Calculated properties

With HSE06, we obtain for In<sub>6</sub>Sn (No. 148) (remark: doubtful) an average DOS within approximately ±0.4 eV of the Fermi level of 0.467 states/eV per atom. Calculations on Ag7Al (C2/m) with HSE06 yield an average DOS within approximately ±0.4 eV of the Fermi level of 0.253 states/eV per atom. Calculations on HfMgPt<sub>14</sub> (No. 123) with BLYP yield an average DOS within approximately ±0.4 eV of the Fermi level of 1.073 states/eV per atom. Calculations on the neutral Mg vacancy (VMg) (10-fold site) in Ba<sub>2</sub>Mg<sub>17</sub> (No. 166) (38 atoms/cell) with r2SCAN yield an average DOS within approximately ±0.4 eV of the Fermi level of 0.513 states/eV per atom. Calculations on a neutral Nb antisite on the Ta site (NbTa) in C<sub>2</sub>NbTa (No. 129) (32 atoms/cell) with PBEsol yield an average DOS within approximately ±0.4 eV of the Fermi level of 0.336 states/eV per atom. Calculations on the neutral Mg vacancy (VMg) (13-fold site) in Au<sub>2</sub>Mg<sub>4</sub>Zn (No. 166) (28 atoms/cell) with N12 yield an average DOS within approximately ±0.4 eV of the Fermi level of 0.329 states/eV per atom. Calculations on a Ge-for-Ga substitution (GeGa) in GaIr<sub>4</sub>MgZn<sub>2</sub> (No. 123) (1 out of 4) with PBEsol yield an average DOS within approximately ±0.4 eV of the Fermi level of 0.517 states/eV per atom. Calculations on an Al-for-Co substitution (AlCo) (site 3 of 4) in CoFe (No. 99) (1 out of 16) with PBEsol yield an average DOS within approximately ±0.4 eV of the Fermi level of 0.868 states/eV per atom, a spin polarization ratio near the Fermi energy of -55.71 %, a net spin magnetic moment per cell of 67.14 μ_B and a largest on-site spin moment of 2.635 μ_B. With PBEsol, we obtain for Au<sub>5</sub>In<sub>3</sub> (No. 63) an average DOS within approximately ±0.4 eV of the Fermi level of 0.323 states/eV per atom. With SG4, we obtain for the neutral Sr vacancy (VSr) (next to 4 Ag and 3 Ga) in AgGaSr<sub>2</sub> (No. 11) (32 atoms/cell) an average DOS within approximately ±0.4 eV of the Fermi level of 0.745 states/eV per atom. With PBEsol, we obtain for a Sb-for-Si substitution (SbSi) (site 1 of 3) in β′-Mg<sub>9</sub>Si<sub>5</sub> (1 out of 10) an average DOS within approximately ±0.4 eV of the Fermi level of 0.205 states/eV per atom. With r2SCAN, we obtain for AuFe<sub>4</sub>V (No. 216) (remark: doubtful) an average DOS within approximately ±0.4 eV of the Fermi level of 0.576 states/eV per atom, a spin polarization ratio near the Fermi energy of -49.05 % and a largest on-site spin moment of 2.683 μ_B. With rev-vdW-DF2, we obtain for a C-for-N substitution (CN) (site 4 of 4) in N<sub>7</sub>Ta<sub>3</sub>W<sub>4</sub> (No. 187) (4.76% C doping) an average DOS within approximately ±0.4 eV of the Fermi level of 0.398 states/eV per atom. With HSE06+D3(BJ), we obtain for Te substituting for Se (3-fold site) in ScSe5 (Cmcm) (1 in 30) (remark: doubtful) an average DOS within approximately ±0.4 eV of the Fermi level of 0.178 states/eV per atom. Calculations on a neutral Ge vacancy (next to 4 Si) in Ge3Si7C2 (Cm) (36-atom cell) with LDA yield an average DOS within approximately ±0.4 eV of the Fermi level of 0.121 states/eV per atom. With HSE03, we obtain for In<sub>2</sub>MgSr<sub>3</sub> (No. 10) an average DOS within approximately ±0.4 eV of the Fermi level of 0.611 states/eV per atom.